DFT results

strained cells' stresses (r2SCAN) predicts that CdBeGe$_{2}$P$_{4}$ (#82) has an input longitudinal modulus for the AMSET calculation of 150 GPa.
strained cells' stresses (r2SCAN+rVV10) predicts that Ge$_{13}$Te$_{10}$S$_{3}$ (#146) (temperature: 300, bands: hse06, carriers: holes, doping: 19) has an input longitudinal modulus for the AMSET calculation of 70 GPa.
strained cells' stresses (r2SCAN+rVV10) predicts that CaTl$_{2}$Te$_{2}$ (#166) (temperature: 600, bands: hse06, carriers: holes, doping: 19) has an input longitudinal modulus for the AMSET calculation of 48 GPa.
strained cells' stresses (r2SCAN) gives Se8S (C2) (temperature: 600, bands: hse06, carriers: holes, doping: 19) an input longitudinal modulus for the AMSET calculation of 23 GPa.
strained cells' stresses (r2SCAN) predicts that the cesium zinc oxide Cs2ZnO2 (Ibam) (temperature: 900, bands: hse06, carriers: electrons, doping: 19) has an input longitudinal modulus for the AMSET calculation of 38 GPa.
strained cells' stresses (r2SCAN) gives tetragonal WPbO$_{4}$ (temperature: 900, bands: hse06, carriers: electrons, doping: 19) an input longitudinal modulus for the AMSET calculation of 111 GPa.
strained cells' stresses (r2SCAN) gives Sn$_{7}$BaS$_{8}$ (#8) (temperature: 600, bands: hse06, carriers: holes, doping: 19) an input longitudinal modulus for the AMSET calculation of 50 GPa.
strained cells' stresses (r2SCAN) gives Mo$_{4}$Y$_{2}$O$_{15}$ (#14) an input longitudinal modulus for the AMSET calculation of 85 GPa.
strained cells' stresses (r2SCAN) gives ordered AgIn$_{0.5}$Ga$_{0.5}$Te$_{2}$ (#82) (temperature: 600, bands: hse06, carriers: holes, doping: 19) an input longitudinal modulus for the AMSET calculation of 65 GPa.
strained cells' stresses (r2SCAN+rVV10) gives gamma-In$_{2}$Se$_{3}$ (#169) an input longitudinal modulus for the AMSET calculation of 46 GPa.
strained cells' stresses (r2SCAN+rVV10) gives Te2Se (C2) (temperature: 900, bands: hse06, carriers: electrons, doping: 19) an input longitudinal modulus for the AMSET calculation of 43 GPa.
strained cells' stresses (r2SCAN+rVV10) predicts that As2Te3 (P21/c) (temperature: 300, bands: hse06, carriers: holes, doping: 19) has an input longitudinal modulus for the AMSET calculation of 31 GPa.
strained cells' stresses (r2SCAN) gives SbAs (#62) (temperature: 300, bands: hse06, carriers: electrons, doping: 19) an input longitudinal modulus for the AMSET calculation of 44 GPa.
strained cells' stresses (r2SCAN) gives ordered AuIn$_{0.5}$Ga$_{0.5}$Te$_{2}$ (#49) an input longitudinal modulus for the AMSET calculation of 31 GPa.
strained cells' stresses (r2SCAN+rVV10) gives MgSb2 (I4122) (temperature: 300, bands: hse06, carriers: electrons, doping: 19) an input longitudinal modulus for the AMSET calculation of 53 GPa.
strained cells' stresses (r2SCAN) predicts that SnZnNaSb (#19) (temperature: 600, bands: hse06, carriers: holes, doping: 19) has an input longitudinal modulus for the AMSET calculation of 72 GPa.
strained cells' stresses (r2SCAN+rVV10) gives TaCu$_{3}$Te$_{4}$ (#215) (temperature: 300, bands: hse06, carriers: electrons, doping: 19) an input longitudinal modulus for the AMSET calculation of 71 GPa.
strained cells' stresses (r2SCAN+U) gives VCu$_{2}$NaO$_{4}$ (#121) (temperature: 600, bands: hse06, carriers: holes, doping: 19) an input longitudinal modulus for the AMSET calculation of 122 GPa.
strained cells' stresses (r2SCAN+rVV10) predicts that alpha-ZrNI (temperature: 900, bands: hse06, carriers: electrons, doping: 18) has an input longitudinal modulus for the AMSET calculation of 79 GPa.
strained cells' stresses (r2SCAN+rVV10) gives HgTe$_{6}$ (#5) (temperature: 300, bands: hse06, carriers: holes, doping: 19) an input longitudinal modulus for the AMSET calculation of 43 GPa.
strained cells' stresses (r2SCAN) predicts that HgS (#15) (temperature: 600, bands: hse06, carriers: electrons, doping: 19) has an input longitudinal modulus for the AMSET calculation of 32 GPa.
strained cells' stresses (r2SCAN) predicts that ordered Hg$_{0.25}$Cd$_{0.75}$Sb$_{0.75}$As$_{0.5}$P$_{0.75}$ (#4) (temperature: 600, bands: hse06, carriers: electrons, doping: 19) has an input longitudinal modulus for the AMSET calculation of 74 GPa.
strained cells' stresses (r2SCAN) gives antiperovskite Li$_{3}$HTe (temperature: 900, bands: hse06, carriers: holes, doping: 19) an input longitudinal modulus for the AMSET calculation of 79 GPa.
strained cells' stresses (r2SCAN+rVV10) predicts that ordered SnSe$_{0.5}$S$_{0.5}$ (#26) (temperature: 900, bands: hse06, carriers: electrons, doping: 19) has an input longitudinal modulus for the AMSET calculation of 59 GPa.